{"compound": "gaseous HfCp2(OMe)2⁻", "system": "doublet, anion of: bis(cyclopentadienyl)dimethoxohafnium", "method": "ωB97X-D3(BJ)", "remark": "more diffuse functions might bind the anion more; the ion is at best metastable", "net atomic charge of hafnium in the Hirshfeld scheme [e]": 0.53, "least positive Hirshfeld charge on one cyclopentadienyl ligand [e]": -0.38, "most positive Hirshfeld charge on one cyclopentadienyl ligand [e]": -0.37, "minimum q_Hirshfeld among the OMe ligands [e]": -0.40, "most positive Hirshfeld fragment charge of a methoxo (OCH₃) ligand [e]": -0.37, "spin population (Hirshfeld) of the hafnium atom": 0.45}
{"compound": "gaseous HfMe4⁻", "system": "doublet, anion of: tetramethylhafnium", "method": "ωB97X-D3(BJ)", "remark": "the ion is at best metastable", "net atomic charge of hafnium in the Hirshfeld scheme [e]": 0.48, "Hirshfeld charge on each CH3 ligand [e]": -0.37, "spin population (Hirshfeld) of the hafnium atom": 0.76, "sum of Hirshfeld atomic spin populations within each CH3 ligand": 0.06}
{"compound": "gaseous Hf(NH2)(NMe2)3", "system": "name: amidotris(dimethylamido)hafnium", "method": "ωB97X-D3(BJ)", "net atomic charge of hafnium in the Hirshfeld scheme [e]": 0.71, "Hirshfeld partial charge on the amido ligand [e]": -0.22, "minimum Hirshfeld charge of any NMe2 ligand [e]": -0.18, "highest net Hirshfeld charge of any dimethylamide ligand [e]": -0.15}
{"compound": "gaseous HfH3Cl⁺", "system": "doublet, rearranged, cation of: chlorotrihydridohafnium", "method": "ωB97X-D3(BJ)", "net atomic charge of hafnium in the Hirshfeld scheme [e]": 0.96, "lowest H Hirshfeld atomic charge [e]": -0.11, "maximum Hirshfeld partial charge among the H atoms [e]": 0.10, "net atomic charge of chlorine in the Hirshfeld scheme [e]": -0.04, "spin population (Hirshfeld) of the hafnium atom": 0.94, "least positive Hirshfeld spin population of any hydrogen atom": 0.01}
{"compound": "gaseous Hf(NMe2)(OMe)⁻", "system": "doublet, anion of: (dimethylamido)(methoxo)hafnium", "method": "ωB97X-D3(BJ)", "remark": "more diffuse functions might bind the anion more", "net atomic charge of hafnium in the Hirshfeld scheme [e]": -0.19, "Hirshfeld charge on the NMe2 ligand [e]": -0.43, "Hirshfeld charge on the methoxy ligand [e]": -0.37, "spin population (Hirshfeld) of the hafnium atom": 0.98, "Hirshfeld spin pop. on NMe2": 0.02, "Hirshfeld spin on the OMe ligand": 0.00}
{"compound": "gaseous HfI2⁻", "system": "doublet, anion of: hafnium diiodide", "method": "ωB97X-D3(BJ)", "net atomic charge of hafnium in the Hirshfeld scheme [e]": -0.27, "Hirshfeld charge on each I atom [e]": -0.37, "spin population (Hirshfeld) of the hafnium atom": 0.98, "integrated spin density on each I atom (Hirshfeld partitioning)": 0.01}
{"compound": "gaseous HfF3(NMe2)", "system": "name: (dimethylamido)trifluorohafnium", "method": "ωB97X-D3(BJ)", "net atomic charge of hafnium in the Hirshfeld scheme [e]": 0.93, "Hirshfeld charge on each F atom [e]": -0.29, "Hirshfeld charge on the NMe2 ligand [e]": -0.07}
{"compound": "gaseous HfCpMe2⁻", "system": "singlet, anion of: (cyclopentadienyl)dimethylhafnium", "method": "ωB97X-D3(BJ)", "net atomic charge of hafnium in the Hirshfeld scheme [e]": 0.26, "Hirshfeld (stockholder) charge of coordinated cyclopentadienyl [e]": -0.50, "Hirshfeld charge on each CH3 ligand [e]": -0.38}
{"compound": "gaseous HfCl(NMe2)", "system": "name: chloro(dimethylamido)hafnium", "method": "ωB97X-D3(BJ)", "net atomic charge of hafnium in the Hirshfeld scheme [e]": 0.37, "net atomic charge of chlorine in the Hirshfeld scheme [e]": -0.24, "Hirshfeld charge on the NMe2 ligand [e]": -0.13}
{"compound": "gaseous Hf(NEtMe)4⁻", "system": "doublet, anion of: tetrakis(ethylmethylamido)hafnium (TEMAH)", "method": "ωB97X-D3(BJ)", "remark": "more diffuse functions might bind the anion more; the ion is at best metastable", "net atomic charge of hafnium in the Hirshfeld scheme [e]": 0.54, "least positive Hirshfeld charge on one ethylmethylamido ligand [e]": -0.40, "most positive Hirshfeld charge on one ethylmethylamido ligand [e]": -0.37, "spin population (Hirshfeld) of the hafnium atom": 0.69, "lowest Hirshfeld spin population on one ethylmethylamido ligand": 0.07, "highest Hirshfeld spin population on one ethylmethylamido ligand": 0.09}
{"compound": "gaseous Hf(EtCp)(NMe2)⁺", "system": "doublet, rearranged, cation of: (dimethylamido)(ethylcyclopentadienyl)hafnium", "method": "ωB97X-D3(BJ)", "net atomic charge of hafnium in the Hirshfeld scheme [e]": 0.58, "spin population (Hirshfeld) of the hafnium atom": 0.80}
{"compound": "gaseous HfCl4(NHMe2)⁺", "system": "doublet, in loosely held pieces, cation of: tetrachloro(dimethylamine)hafnium", "method": "ωB97X-D3(BJ)", "net atomic charge of hafnium in the Hirshfeld scheme [e]": 0.68, "lowest Cl Hirshfeld atomic charge [e]": -0.16, "maximum Hirshfeld partial charge among the Cl atoms [e]": -0.11, "spin population (Hirshfeld) of the hafnium atom": 0.00, "least positive Hirshfeld spin population of any chlorine atom": 0.00, "max. Hirshfeld spin on any one Cl atom": 0.01}
{"compound": "gaseous HfCp2F2", "system": "name: bis(cyclopentadienyl)difluorohafnium", "method": "ωB97X-D3(BJ)", "net atomic charge of hafnium in the Hirshfeld scheme [e]": 0.63, "q_Hirshfeld per Cp ligand [e]": -0.01, "Hirshfeld charge on each F atom [e]": -0.30}
{"compound": "gaseous HfCp2Cl", "system": "name: chlorobis(cyclopentadienyl)hafnium", "method": "ωB97X-D3(BJ)", "net atomic charge of hafnium in the Hirshfeld scheme [e]": 0.39, "q_Hirshfeld per Cp ligand [e]": -0.05, "net atomic charge of chlorine in the Hirshfeld scheme [e]": -0.29, "spin population (Hirshfeld) of the hafnium atom": 0.73, "Hirshfeld spin population on each cyclopentadienyl ligand": 0.13, "spin population (Hirshfeld) of the chlorine atom": 0.01}
{"compound": "gaseous HfO(OH)2", "system": "name: dihydroxooxohafnium", "method": "ωB97X-D3(BJ)", "net atomic charge of hafnium in the Hirshfeld scheme [e]": 1.01, "Hirshfeld charge q of the O atom bonded only to the central Hf [e]": -0.54, "q_Hirshfeld per OH ligand [e]": -0.23}
{"compound": "gaseous HfH(NMe2)3⁺", "system": "doublet, cation of: tris(dimethylamido)hydridohafnium", "method": "ωB97X-D3(BJ)", "net atomic charge of hafnium in the Hirshfeld scheme [e]": 0.74, "Hirshfeld charge q of the H atom bonded only to the central Hf [e]": -0.19, "minimum Hirshfeld charge of any NMe2 ligand [e]": 0.00, "highest net Hirshfeld charge of any dimethylamide ligand [e]": 0.41, "spin population (Hirshfeld) of the hafnium atom": -0.02, "net Hirshfeld spin population at the lone H ligand of the central Hf": 0.00}
{"compound": "gaseous Hf(OiPr)3⁻", "system": "singlet, anion of: triisopropoxohafnium", "method": "ωB97X-D3(BJ)", "net atomic charge of hafnium in the Hirshfeld scheme [e]": 0.16, "Hirshfeld charge on each isopropoxo ligand [e]": -0.38}
{"compound": "gaseous HfCp(NMe2)", "system": "name: (cyclopentadienyl)(dimethylamido)hafnium", "method": "ωB97X-D3(BJ)", "net atomic charge of hafnium in the Hirshfeld scheme [e]": 0.33, "Hirshfeld (stockholder) charge of coordinated cyclopentadienyl [e]": -0.12, "Hirshfeld charge on the NMe2 ligand [e]": -0.21}
{"compound": "gaseous HfF(NH2)⁻", "system": "doublet, anion of: amidofluorohafnium", "method": "ωB97X-D3(BJ)", "net atomic charge of hafnium in the Hirshfeld scheme [e]": -0.29, "net atomic charge of fluorine in the Hirshfeld scheme [e]": -0.36, "Hirshfeld partial charge on the amido ligand [e]": -0.34, "spin population (Hirshfeld) of the hafnium atom": 0.99, "spin population (Hirshfeld) of the fluorine atom": 0.00, "Hirshfeld ρ_spin(NH2)": 0.01}
{"compound": "gaseous HfCl(OEt)⁻", "system": "doublet, anion of: chloro(ethoxo)hafnium", "method": "ωB97X-D3(BJ)", "net atomic charge of hafnium in the Hirshfeld scheme [e]": -0.21, "net atomic charge of chlorine in the Hirshfeld scheme [e]": -0.41, "ethoxide ligand charge (Hirshfeld) [e]": -0.38, "spin population (Hirshfeld) of the hafnium atom": 0.99, "spin population (Hirshfeld) of the chlorine atom": 0.01, "Hirshfeld spin population ρs(OEt)": 0.01}
{"compound": "gaseous HfF2(OH)", "system": "name: difluoro(hydroxo)hafnium", "method": "ωB97X-D3(BJ)", "net atomic charge of hafnium in the Hirshfeld scheme [e]": 0.78, "Hirshfeld charge on each F atom [e]": -0.29, "sum of Hirshfeld atomic charges over the OH ligand [e]": -0.20, "spin population (Hirshfeld) of the hafnium atom": 0.96, "integrated spin density on each F atom (Hirshfeld partitioning)": 0.01, "Hirshfeld spin population on the hydroxo ligand": 0.01}
{"compound": "gaseous HfCp(OH)⁻", "system": "doublet, anion of: (cyclopentadienyl)(hydroxo)hafnium", "method": "ωB97X-D3(BJ)", "net atomic charge of hafnium in the Hirshfeld scheme [e]": -0.12, "Hirshfeld (stockholder) charge of coordinated cyclopentadienyl [e]": -0.56, "sum of Hirshfeld atomic charges over the OH ligand [e]": -0.32, "spin population (Hirshfeld) of the hafnium atom": 0.79, "total Hirshfeld spin population of the C5H5 fragment": 0.22, "Hirshfeld spin population on the hydroxo ligand": 0.00}
{"compound": "gaseous Hf(NH2)3⁺", "system": "singlet, cation of: triamidohafnium", "method": "ωB97X-D3(BJ)", "net atomic charge of hafnium in the Hirshfeld scheme [e]": 1.15, "net Hirshfeld charge per NH₂ group [e]": -0.05}
{"compound": "gaseous HfF2(NMe2)⁻", "system": "singlet, anion of: (dimethylamido)difluorohafnium", "method": "ωB97X-D3(BJ)", "net atomic charge of hafnium in the Hirshfeld scheme [e]": 0.06, "Hirshfeld charge on each F atom [e]": -0.35, "Hirshfeld charge on the NMe2 ligand [e]": -0.36}